Formula, System, Functional, Remark, Net s spin on the atom (in its PAW sphere) [electrons], Net p spin on the atom (in its PAW sphere) [electrons], Net d spin on the atom (in its PAW sphere) [electrons]
a-InGaZnO4 at a low density of 5.53 g/cm³, "Ga atom (neighbours O at 1.83, 1.83 and 1.88 Å; nearest metal Ga at 2.64 Å; 4.57 Å from the defect) with the most spin in its sphere at an O vacancy holding one H (charge 0; as H on metal; the missing O was bonded to 1 In and 2 Ga; nearest metals Ga at 1.6 Å, In at 2.1 Å, Ga at 2.4 Å, In at 3.5 Å and Zn at 3.5 Å)", r2SCAN meta-GGA, a learned potential made the glass; this form is never the stable one in HSE06, 0.069, 0.091, 0.010